First-principles data

r2SCAN+rVV10 gives AgGaAl2Sb2Te2 (P-4m2) a ρ_calc of 5.13 g/cc, an energy above the convex hull of competing phases of 18 meV per atom and a cohesive energy (E_coh) of 3.33 eV atom⁻¹.

r2SCAN meta-GGA gives orthorhombic BCu₂PmS₄ (Ama2, no. 40) a volume per atom of 16.9 A^3/atom.

r2SCAN meta-GGA gives orthorhombic AlCo₃Si₅ (Imm2, no. 44) a bulk modulus B of 182 GPa.

HSE06, on the structure from r2SCAN predicts that monoclinic O₂₆Sn₇Ti₆ (C2/c, no. 15) has a HSE06 electronic dielectric constant of 4.61.

r2SCAN meta-GGA gives cubic Sc₃Se₄ (Pm3̄m, no. 221) (spin-orbit: if heavy) an electrical resistivity of a square nanowire 8 nm wide at room temperature (r2SCAN, with any SOC correction) of 43.8 μΩ-cm.

Boltzmann equation in PET-MAD, on a structure that the potential relaxed and DFT didn't predicts that rhombohedral AuCs₈Ga₆In₅ (R3̄c, no. 167) (temperature: 300) has an average κL at room temperature (MLIP, BTE) of 0.31 W/m·K, a lattice thermal conductivity (LTC) along the highest-LTC direction, MLFF-based BTE, 300 K of 0.31 W/m·K, a lattice contribution to the thermal conductivity at room temperature, minimized over direction (Boltzmann equation, ML interatomic potential) of 0.31 W/m·K, a highest-to-lowest directional ratio of lattice thermal conductivity κl at room temperature obtained by solving the BTE with a machine learning potential (MLP) of 1.00, an average lattice thermal conductivity without isotope scattering at room temperature from the Boltzmann transport equation with a machine-learned interatomic potential of 0.31 W/m·K and an average fractional linewidth Γ/ω at room temperature from the phonon BTE with an ML potential of 4.75 %.

HSE06 hybrid DFT gives trigonal CoGe₂NaO₆ (P3̄1m, no. 162) (temperature: 300) a highest principal lattice thermal conductivity at room temperature from the Peierls–Boltzmann equation with the HSE06 hybrid functional of 19.77 W/m·K, an average isotopically pure lattice thermal conductivity at room temperature (BTE, HSE06) of 14.02 W/m·K, a fraction of the scattering of heat-carrying phonons arising from four-phonon (4ph) processes in an HSE06 Boltzmann transport calculation at room temperature of 15.3 %, a Λ50 at room temperature (phonon BTE, HSE06) of 25.8 nm, a lattice contribution to the a-axis thermal conductivity at room temperature (HSE06 + BTE) of 19.77 W/m·K and a κL along b at room temperature (BTE, HSE06) of 19.77 W/m·K.

r2SCAN meta-GGA predicts that CmTiO3 (Pnma) has a ρ_calc of 9.48 g/cc, an energy above the convex hull of competing phases of -18 meV per atom, a cohesive energy (E_coh) of 6.80 eV atom⁻¹ and a DOS at EF of 0.07 per eV per atom.

Boltzmann equation in the hybrid HSE06 gives monoclinic Ni(ClO₃)₂ (nickel(II) chlorate) (P2₁, no. 4) (temperature: 300) a mean ratio of phonon linewidth to phonon frequency at room temperature from the Boltzmann equation with HSE06 force constants of 7.90 % and a wave-like tunneling fraction of κL at room temperature from the Boltzmann transport equation with HSE06 of 47.00 %.

r2SCAN meta-GGA gives orthorhombic BMg₂Rh₂ (Cmmm, no. 65) a volume per atom of 14.0 A^3/atom.

r2SCAN meta-GGA predicts that orthorhombic AlMgP₃Si (C222₁, no. 20) (temperature: 300) has a κL along the highest-κ direction at room temperature (r2SCAN, BTE) of 37.75 W/m·K, an average LTC at room temperature excluding isotope scattering, from r2SCAN Boltzmann transport calculations of 34.06 W/m·K, a four-phonon scattering fraction for heat-carrying modes at room temperature from the Boltzmann transport equation with r2SCAN of 6.2 %, a Λ at κ_cum/κL = 0.5 (r2SCAN phonon BTE, 300 K) of 233.5 nm, an aa component of the lattice thermal conductivity tensor at room temperature (BTE with r2SCAN force constants) of 28.62 W/m·K and a κph(300 K) parallel to b from the Peierls–Boltzmann equation at the r²SCAN level of 33.71 W/m·K.

r2SCAN+rVV10 predicts that HgCdAsP3 (C2) has a ρ_calc of 5.88 g/cc, an energy above the convex hull of competing phases of 41 meV per atom and a cohesive energy (E_coh) of 2.69 eV atom⁻¹.